## Si at the Ir(111)/TaN(0001) coincidence interface with N-terminated WC-type TaN, solute at its lowest-energy site, one per 1.02 nm², with TaN strained 2.7% and 2.7% to fit a 16:13 surface-cell match at 13.9° rotation
r²SCAN results
remark: an idealized interface, with no sites tried inside the TaN
shortest Si-N distance from the solute: 1.77 Å
shortest Si-Ir distance from the solute: 2.37 Å
Bader charge of the Si solute: 1.91 e
Voronoi volume of the Si solute: 14.4 Å³